tetragonal Mg₂Y₃ScPd₆ [I4mm]; r²SCAN; density of states N(E) averaged over approximately EF ± 0.4 eV 0.466 states/eV per atom; isotropic shear modulus μ (Hill approximation) 34.27 GPa; VRH Young's modulus 92.26 GPa; E_mix (ref. MgSc₂Pd₃ and MgY₂Pd₃, both P4/mmm) 10.48 meV atom⁻¹; Poisson's ratio (Hill) 0.346; longitudinal sound speed in the polycrystalline material 4.476 km s⁻¹
tetragonal MgScPd₄Ga₂ [P4/mmm], Co-for-Pd substitution, substitution level 1/16; r2SCAN+rVV10; density of states N(E) averaged over approximately EF ± 0.4 eV 0.434 states/eV per atom; degree of spin polarisation around EF -2.82 %; net μ_spin per cell 1.782 μB; maximum atom-resolved spin moment 1.684 μB
monoclinic PtTe₅ [P2/m]; SevenNet-l3i5 (machine-learned potential); cell volume per atom 29.7 Å^3/atom
(100)-oriented ThCr2Si2-type RbCo₂Se₂ surface [I4/mmm], 7.6 Å thick film; GGA-PBEsol; density of states N(E) averaged over approximately EF ± 0.2 eV 0.826 states/eV per atom; maximum atom-resolved spin moment 0.000 μB; degree of spin polarisation around EF -66.42 %
rhombohedral ordered Hf₀.₇₅Zr₀.₂₅S₂ [R3̄m], freestanding sheet, N = 2 layers; r2SCAN+D3(BJ); IP 6.70 eV
monoclinic MgY₂Ni₉ [C2/m], Hf-for-Y substitution, substitution level 1/6; HSE; density of states N(E) averaged over approximately EF ± 0.4 eV 0.308 states/eV per atom; degree of spin polarisation around EF 23.25 %; net μ_spin per cell 18.07 μB; maximum atom-resolved spin moment 0.993 μB
TlNbOF4 [C2], (100) surface, 9.3 Å film; HISS (remark: doubtful: it includes the strain energy of another functional's geometry); γ_surf 0.09 J/m²
(010)-oriented monoclinic Co₂Pt₂NiAl surface [C2/m], 7.4 Å thick film; HSE (remark: doubtful: it includes the strain energy of another functional's geometry); γ_surf 1.75 J/m²
Na4InBr5 [I4/m], (100) surface, 19.2 Å film; r²SCAN; IP 4.35 eV
monoclinic ZrPd₆Au₂ [C2/m], neutral Zr vacancy, cell size N_atoms = 36; BEEF-vdW; density of states N(E) averaged over approximately EF ± 0.4 eV 0.728 states/eV per atom
(100)-oriented tetragonal Al₂MoO₆ surface [P4₂/mnm], 4.5 Å thick film; HSE; theoretical minimum direct energy gap 3.253 eV
(100)-oriented tetragonal Zr₂N₂O surface [I4/mmm], 10.0 Å thick film; LDA (remark: doubtful: it includes the strain energy of another functional's geometry); γ_surf 1.30 J/m²
hcp Ti, substitutional Cr atom, substitution level 1/36; r²SCAN; density of states N(E) averaged over approximately EF ± 0.4 eV 1.145 states/eV per atom; degree of spin polarisation around EF 3.46 %; net μ_spin per cell 2.918 μB; maximum atom-resolved spin moment 3.379 μB
beta-Li₃TaO₄, vanadium-for-Ta substitution, substitution level 1/4; r²SCAN; ΔE_sub 1.97 eV
La2Ni2Au [Cmmm], (110) surface, 11.3 Å film; r²SCAN; density of states N(E) averaged over approximately EF ± 0.2 eV 0.812 states/eV per atom
triclinic W₂Mo₈AlNi [P1̄]; EAM (force field); cell volume per atom 15.6 Å^3/atom
WTiSiGe3 [C2], neutral Si-on-Ge antisite (next to 7 Ge, 2 Si, 2 Ti and 3 W), 36-atom cell, from the pure elements; r²SCAN; formation enthalpy -0.40 eV
CoNi3Pt4 [P1]; GGA-PBEsol; ΔEf -0.06 eV per atom
tetragonal Ir₃Co₄Pt [P4mm], Zn-for-Ir substitution (site 2 of 3), doped with 16.7% zinc; GGA-PBEsol; density of states N(E) averaged over approximately EF ± 0.4 eV 1.243 states/eV per atom; degree of spin polarisation around EF -24.98 %; net μ_spin per cell 11.82 μB; maximum atom-resolved spin moment 1.746 μB
zinc-blende Si₀.₅Ge₀.₅ [F4̄3m], Li-for-Si substitution, substitution level 1/27; HSE12s; maximum atom-resolved spin moment 0.255 μB
monoclinic Li₂CrCl₄ [C2/c], Cd-for-Li substitution (6-fold site), substitution level 1/8; LDA (remark: not the ground state); net μ_spin per cell 17 μB; maximum atom-resolved spin moment 3.941 μB
SnGe2Si2 [P1]; PET-OMat-S (machine-learned potential); cell volume per atom 24.5 Å^3/atom
tetragonal Ca₃PdAg₂ [P4/mmm], neutral Ca vacancy (14-fold site), 24-atom cell, μi = μi(pure element); GGA-PBEsol (remark: doubtful); formation enthalpy 1.52 eV
cubic LaCu₇O₁₂ [Im3̄], Zn-for-Cu substitution (6-fold site), substitution level 1/14; GGA-PBEsol; density of states N(E) averaged over approximately EF ± 0.4 eV 0.439 states/eV per atom